Calculated properties

- ordered Mg$_{0.25}$Zn$_{0.75}$S$_{0.5}$Se$_{0.5}$ in No. 156, +3% axial strain in the [1$\bar{1}$00] direction: SevenNet-0 (machine-learned potential) mean atomic volume 23 Å³ per atom
- MgZn2O3 in P3m1, at 4 GPa: DFT (PBEsol) lowest zone-centre optic mode frequency (negative when imaginary) 79.55 cm⁻¹
- Sn$_{3}$PtSe$_{8}$ in No. 164: rVV10 bulk modulus 39 GPa
- ordered Ba$_{0.75}$Sr$_{0.25}$Te in No. 221: DFT (PBEsol) electron effective mass 0.35 m₀
- beta-Si3N4 in P63/m, +0.5% biaxial strain in the (0001) plane: GFN1-xTB (tight binding) hole conductivity effective mass (directional harmonic mean) 1.718 m₀, energy difference ΔE with respect to the unstrained lattice 0.734 meV per atom, mean in-plane stress σ$_{∥}$ (positive = tensile) 2.049 GPa
- AgCu$_{3}$In$_{2}$ in No. 38: DFT (PBEsol) longest Ag–X distance (X = first-shell neighbor) 3.247 Å
- ordered Ga$_{0.5}$Al$_{0.5}$As$_{0.5}$Sb$_{0.5}$ in No. 156, biaxially strained by -0.5% in the (0001) plane: PET-MAD-S 1.6 (machine-learned potential) mean atomic volume 26 Å³ per atom
- CrNbCSi in R3m, -2.4% biaxial strain in the (0001) plane: DFT (PBEsol) net spin moment 0.0 μB/atom
- wurtzite Si$_{0.5}$Ge$_{0.5}$ in No. 186: r2SCAN+rVV10 (remark: doubtful: it includes the strain energy of another functional's geometry) ΔH$_{f}$ 0.0 eV/atom
- ZnGaAlO$_{4}$ in No. 160, strained +3.38% in shear between [11$\bar{2}$0] and [1$\bar{1}$00]: SCAN computed minimum direct energy gap 2.365 eV
- SnSi$_{6}$C$_{7}$ in No. 119: GFN1-xTB (tight binding) mean atomic volume 12 Å³ per atom
- Y$_{2}$S$_{3}$ (yttrium sulfide), 2D sheet: vdW-DF-cx ionization potential 7.2 eV
- HfSiC$_{2}$ in No. 186, ε$_{biax}$ = +1.5% in the (10$\bar{1}$0) plane, all other strains zero: DFT (r2SCAN) static dielectric constant ε$_{0}$ 17
- ordered Sn$_{0.5}$Si$_{0.5}$O$_{2}$ in No. 20, uniaxial ε_[100] = +2.4%, ε$_{⊥}$ = 0: DFT (PBE) lowest zone-centre optic mode frequency (negative when imaginary) 43.18 cm⁻¹, average high-frequency dielectric constant 2.676, directionally averaged long-wavelength refractive index 1.636
- Ti$_{3}$VO$_{8}$ in No. 8: DFT (PBE) net spin moment 0.1 μB/atom
- MoN (molybdenum mononitride) in No. 194, biaxially strained by -0.8% in the (0001) plane: DFT (LDA) density of electronic states g(E) within roughly 0.2 eV on either side of the Fermi level 0.396 states/eV per atom
- Cs2NaCl3 in P-3m1: GW (G0W0@PBE) computed energy gap 7.4 eV
- ScC$_{2}$ in No. 191, cell parameters taken from ScB$_{2}$: DFT (PBE) density of electronic states g(E) within roughly 0.2 eV on either side of the Fermi level 0.508 states/eV per atom, average v$_{F}$ 5.835 10⁵ m/s
- ordered Mg$_{0.5}$Zn$_{0.5}$O in No. 160: DFT (PBEsol) a-axis lattice constant 3.234 Å, cell length c 15.71 Å, calculated density 4.260 g/cm^3, ⟨d$_{NN}$⟩ 1.969 Å, min. O–1NN distance 1.965 Å, longest O–X distance (X = first-shell neighbor) 1.986 Å
- ordered MgBr$_{1.5}$I$_{0.5}$ in No. 156, at p = 1 GPa: PBE+D3(BJ) a-axis lattice constant 3.867 Å, cell length c 12.42 Å, calculated density 4.286 g/cm^3, ⟨d$_{NN}$⟩ 2.704 Å, min. Mg–1NN distance 2.674 Å, longest Mg–X distance (X = first-shell neighbor) 2.843 Å
- Zn2SnGeO6 in R3, +2% biaxial strain in the (0001) plane: HSE06@PBE computed energy gap 3.1 eV
- WSiC2 in P63mc: DFT (PBEsol) ΔH$_{f}$ 0.3 eV/atom
- SnTe$_{2}$ (tin ditelluride) in No. 227, biaxially strained by +1.5% in the (001) plane: DFT (LDA) (remark: doubtful) energy difference ΔE with respect to the unstrained lattice 1.417 meV per atom
- KAgMnO$_{2}$ in No. 40: PBE+U a-axis lattice constant 7.018 Å, b lattice parameter 10.16 Å, cell length c 9.497 Å
- LiPtCu in No. 74: DFT (PBEsol) mean atomic volume 15 Å³ per atom
- Li$_{2}$MnGaF$_{7}$ in No. 74: PBE+U mean atomic volume 13 Å³ per atom
- Fe$_{3}$CdSn in No. 160, biaxially strained by +1.5% in the (0001) plane: DFT (PBE) net spin moment 1.3 μB/atom
- Pb$_{2}$SbVO$_{6}$ in No. 123: hybrid DFT (HSE06) highest spin magnetic moment among all atomic sites 1.485 μB
- B$_{2}$NP in No. 187: rev-vdW-DF2 mean atomic volume 12 Å³ per atom
- InBP$_{2}$ in No. 160: DFT (PBEsol) bulk modulus 86 GPa
- Mg4GeSiO8 in P3m1: DFT (PBE) mean atomic volume 11 Å³ per atom
- ZrSnSe$_{4}$, 2D sheet, uniaxial strain of +4.8% in the sheet plane, transverse to the shortest primitive vector, no Poisson relaxation: DFT (PBE) density of electronic states g(E) within roughly 0.2 eV on either side of the Fermi level 0.193 states/eV per atom